Computed values

| Compound | Space group | Theory | Result |
|---|---|---|---|
| C₁₄H₁₁DyN₂O₁₁ | P1̄ | r2SCAN+rVV10 | nitrogen 2p occupation number per atom 3.5; nitrogen 2p band centre (filled states only, valence band top at zero) -3.72 eV; hydrogen 1s occupation number per atom 0.5; hydrogen 1s band centre (filled states only, valence band top at zero) -6.12 eV; dysprosium 5d occupation number per atom 1.2; dysprosium 5d band centre (filled states only, valence band top at zero) -3.23 eV |
| Ra3MnPaS6 | R-3c | r2SCAN+rVV10 | manganese 3d occupation number per atom 5.3; manganese 3d band centre (filled states only, valence band top at zero) -3.72 eV; protactinium 6d occupation number per atom 2.5; protactinium 5f occupation number per atom 1.8; protactinium 5f band centre (filled states only, valence band top at zero) -1.34 eV; sulfur 3p occupation number per atom 5.1 |
| Mg2Ni4C | I41/amd | r²SCAN | nickel 3d occupation number per atom 8.9; Ni 3d-band center vs. EF (occupied states) -2.07 eV; carbon 2p occupation number per atom 3.6; C 2p-band center vs. EF (occupied states) -5.85 eV |
| MgTi4S8 | R-3m | r²SCAN | titanium 3d occupation number per atom 2.6; Ti 3d-band center vs. EF (occupied states) -3.53 eV; sulfur 3p occupation number per atom 4.7; S 3p-band center vs. EF (occupied states) -3.78 eV |
| Sr₅Ag₂In intermetallic | I4/mcm | r²SCAN | silver 4d occupation number per atom 9.9; Ag 4d-band center vs. EF (occupied states) -5.07 eV; indium 5s occupation number per atom 1.7; In 5s-band center vs. EF (occupied states) -5.15 eV; indium 5p occupation number per atom 3.6; In 5p-band center vs. EF (occupied states) -1.02 eV |
| iron gallium silicide Fe₅Ga₂Si | I4/mmm | r²SCAN | iron 3d occupation number per atom 6.8; Fe 3d-band center vs. EF (occupied states) -2.84 eV; gallium 4s occupation number per atom 1.0; Ga 4s-band center vs. EF (occupied states) -7.84 eV; gallium 4p occupation number per atom 2.6; Ga 4p-band center vs. EF (occupied states) -4.61 eV |
| Sr5InSe6 | C2/m | r2SCAN+rVV10 | indium 5s occupation number per atom 1.4; indium 5s band centre (filled states only, valence band top at zero) -4.16 eV; indium 5p occupation number per atom 1.4; selenium 4p occupation number per atom 5.3; selenium 4p band centre (filled states only, valence band top at zero) -2.50 eV |
| ScZnInSn intermetallic | Pmmm | r²SCAN | scandium 3d occupation number per atom 2.1; Sc 3d-band center vs. EF (occupied states) -2.00 eV; zinc 3d occupation number per atom 10; Zn 3d-band center vs. EF (occupied states) -7.68 eV; indium 5s occupation number per atom 1.3; In 5s-band center vs. EF (occupied states) -5.94 eV |
| lithium silver manganese chloride LiAgMnCl₆ | P3̄1c | r2SCAN+U | silver 4d occupation number per atom 9.8; silver 4d band centre (filled states only, valence band top at zero) -2.23 eV; manganese 3d occupation number per atom 5.0; manganese 3d band centre (filled states only, valence band top at zero) -4.34 eV; chlorine 3p occupation number per atom 5.5; chlorine 3p band centre (filled states only, valence band top at zero) -2.39 eV |
| ordered ScGa₁.₅Al₀.₅ | Fmmm | r²SCAN | scandium 3d occupation number per atom 2.0; Sc 3d-band center vs. EF (occupied states) -1.91 eV; gallium 4s occupation number per atom 1.0; Ga 4s-band center vs. EF (occupied states) -7.48 eV; gallium 4p occupation number per atom 2.4; Ga 4p-band center vs. EF (occupied states) -3.56 eV |
| Sc₄NiGa intermetallic | C2/c | r²SCAN | gallium 4p occupation number per atom 2.9; Ga 4p-band center vs. EF (occupied states) -1.84 eV |
| C8H8Cl2CoN4S2 | C2/c | r2SCAN+rVV10 | cobalt 3d occupation number per atom 7.3; cobalt 3d band centre (filled states only, valence band top at zero) -2.00 eV; carbon 2p occupation number per atom 2.4; carbon 2p band centre (filled states only, valence band top at zero) -6.15 eV; nitrogen 2p occupation number per atom 3.3; nitrogen 2p band centre (filled states only, valence band top at zero) -6.35 eV |
| MnFeCo₁₄ intermetallic | Cmmm | r²SCAN | manganese 3d occupation number per atom 5.8; Mn 3d-band center vs. EF (occupied states) -2.48 eV; iron 3d occupation number per atom 6.7; Fe 3d-band center vs. EF (occupied states) -3.33 eV; cobalt 3d occupation number per atom 7.7; Co 3d-band center vs. EF (occupied states) -3.21 eV |
| C₂₁H₁₄F₂O₂ | P1̄ | r2SCAN+rVV10 | carbon 2p occupation number per atom 2.8; carbon 2p band centre (filled states only, valence band top at zero) -4.87 eV; hydrogen 1s occupation number per atom 0.7; hydrogen 1s band centre (filled states only, valence band top at zero) -5.83 eV; oxygen 2p occupation number per atom 4.5; oxygen 2p band centre (filled states only, valence band top at zero) -3.94 eV |
| La₂MnAl₃ intermetallic | P6₃/mmc | r²SCAN | aluminum 3p occupation number per atom 2.2; Al 3p-band center vs. EF (occupied states) -2.51 eV |
| Pd₂Pt₂Au₃ intermetallic | C2/m | r²SCAN | palladium 4d occupation number per atom 9.3; Pd 4d-band center vs. EF (occupied states) -2.35 eV; platinum 5d occupation number per atom 9.0; Pt 5d-band center vs. EF (occupied states) -2.74 eV; gold 5d occupation number per atom 9.7; Au 5d-band center vs. EF (occupied states) -4.09 eV |
| potassium gadolinium selenide KGdSe₄ | P4/nbm | r2SCAN+rVV10 | potassium 3p occupation number per atom 6.0; potassium 3p band centre (filled states only, valence band top at zero) -14.11 eV; gadolinium 5d occupation number per atom 1.9; gadolinium 4f occupation number per atom 7.1; gadolinium 4f band centre (filled states only, valence band top at zero) -5.32 eV; selenium 4p occupation number per atom 4.5 |
| lanthanum tin fluoride LaSnF₇ | P2₁ | r²SCAN | tin 5p occupation number per atom 0.6; tin 5p band centre (filled states only, valence band top at zero) -3.14 eV; fluorine 2p occupation number per atom 5.6; fluorine 2p band centre (filled states only, valence band top at zero) -1.37 eV |
| Ba₂Cu₂Cm₂Ti₂O₁₁ | P4/mmm | r2SCAN+U | barium 5p occupation number per atom 5.9; barium 5p band centre (filled states only, valence band top at zero) -11.77 eV; copper 3d occupation number per atom 9.2; copper 3d band centre (filled states only, valence band top at zero) -4.27 eV; occupation number n_6d per Cm atom 1.1; ε_6d − E_VBM (Cm, occupied states) -3.88 eV |
| Zr5Ti5Sn6 | Amm2 | r²SCAN | zirconium 4d occupation number per atom 3.1; Zr 4d-band center vs. EF (occupied states) -1.74 eV; titanium 3d occupation number per atom 2.9; Ti 3d-band center vs. EF (occupied states) -1.32 eV; tin 5s occupation number per atom 1.3; Sn 5s-band center vs. EF (occupied states) -8.06 eV |
| C₂₄H₃₁BN₉Tl | R3m | r2SCAN+rVV10 | carbon 2p occupation number per atom 2.9; carbon 2p band centre (filled states only, valence band top at zero) -4.42 eV; nitrogen 2p occupation number per atom 3.4; nitrogen 2p band centre (filled states only, valence band top at zero) -3.78 eV; hydrogen 1s occupation number per atom 0.8; hydrogen 1s band centre (filled states only, valence band top at zero) -5.25 eV |
| Hf2Pt3 | I4/mmm | r²SCAN | hafnium 5d occupation number per atom 2.9; Hf 5d-band center vs. EF (occupied states) -3.36 eV; platinum 5d occupation number per atom 8.9; Pt 5d-band center vs. EF (occupied states) -3.77 eV |
| cesium plutonium zirconium selenide Cs₃Pu₂ZrSe₆ | C2/m | r2SCAN+rVV10 | selenium 4p occupation number per atom 4.7; Se 4p-band center vs. EF (occupied states) -3.49 eV |
| Ru₂AgZn₉ intermetallic | P4/mmm | r²SCAN | ruthenium 4d occupation number per atom 8.1; Ru 4d-band center vs. EF (occupied states) -2.11 eV; silver 4d occupation number per atom 9.9; Ag 4d-band center vs. EF (occupied states) -5.63 eV; zinc 3d occupation number per atom 10; Zn 3d-band center vs. EF (occupied states) -7.73 eV |
| InGa2SnS6 | C2/c | r²SCAN | tin 5s occupation number per atom 1.5; Sn 5s-band center vs. EF (occupied states) -6.75 eV; tin 5p occupation number per atom 1.8; sulfur 3p occupation number per atom 4.6; S 3p-band center vs. EF (occupied states) -3.63 eV |
| Hf₂Ti₃In₃ intermetallic | Immm | r²SCAN | indium 5p occupation number per atom 2.5; In 5p-band center vs. EF (occupied states) -2.91 eV |
| lanthanum ruthenium phosphide LaRu₄P₃ | P4/mmm | r²SCAN | lanthanum 5d occupation number per atom 2.1; La 5d-band center vs. EF (occupied states) -2.95 eV; lanthanum 4f occupation number per atom 0.2; La 4f-band center vs. EF (occupied states) -1.77 eV; ruthenium 4d occupation number per atom 7.4; Ru 4d-band center vs. EF (occupied states) -2.68 eV |
| TaNbW intermetallic | Cmcm | r²SCAN | tantalum 5d occupation number per atom 4.0; Ta 5d-band center vs. EF (occupied states) -1.89 eV; niobium 4d occupation number per atom 4.3; Nb 4d-band center vs. EF (occupied states) -1.93 eV; tungsten 5d occupation number per atom 5.0; W 5d-band center vs. EF (occupied states) -1.99 eV |
| K₂Cr₂HAsO₁₀ | P3₂21 | r²SCAN | potassium 3p occupation number per atom 6.0; potassium 3p band centre (filled states only, valence band top at zero) -10.39 eV; chromium 3d occupation number per atom 3.9; chromium 3d band centre (filled states only, valence band top at zero) -3.31 eV; hydrogen 1s occupation number per atom 0.4; hydrogen 1s band centre (filled states only, valence band top at zero) -7.22 eV |
| C₆H₄Cl₂N₂O₂ | P2₁/c | r2SCAN+rVV10 | nitrogen 2p occupation number per atom 2.9; nitrogen 2p band centre (filled states only, valence band top at zero) -6.76 eV; chlorine 3p occupation number per atom 5.0; chlorine 3p band centre (filled states only, valence band top at zero) -3.62 eV |
| SnGe₂Se₃ | P3m1 | r2SCAN+rVV10 | selenium 4p occupation number per atom 4.4; selenium 4p band centre (filled states only, valence band top at zero) -3.58 eV |
| chromium iron antimonide CrFeSb₄ | P2/m | r²SCAN | chromium 3d occupation number per atom 5.0; Cr 3d-band center vs. EF (occupied states) -1.82 eV; iron 3d occupation number per atom 7.0; Fe 3d-band center vs. EF (occupied states) -1.82 eV; antimony 5s occupation number per atom 1.7; Sb 5s-band center vs. EF (occupied states) -9.26 eV |